Simulation summary

With r2SCAN meta-GGA, we obtain for the (100) surface of TiW (Fd-3m) a surface energy σ of 2.67 J/m^2.
Calculations on the (112̄0) surface plane of Sc₃CuAl₃Si₂ (P6̄2m) with r2SCAN meta-GGA yield a surface energy σ of 1.46 J/m^2.
Calculations on the (100) surface of Ba3GaO (Pm-3m) with r2SCAN meta-GGA yield a surface energy σ of 0.43 J/m^2.
Calculations on the (112) surface plane of Ag₂Au₂In (C2/c) with r2SCAN meta-GGA yield a surface energy σ of 0.75 J/m^2.